Compound & Symmetry & Case & Functional & DOS within ~0.4 eV of E$_{F}$ [states/eV per atom] \\
\hline
orthorhombic intermetallic Ag$_{14}$GaSn & No. 38 & neutral Ag vacancy (VAg) (site 6 of 7), 32-atom cell & DFT (LDA) & 0.290 \\
CoAsS & Pmn21 & - & hybrid DFT (HSE06) & 0.008 \\
YCuBC & P4/nmm & Mn substituting for Cu, 1 in 8 & DFT (LDA) & 0.290 \\
BaCu3S3 & R-3 & P substituting for S, 1 in 12 & optB88-vdW & 0.633 \\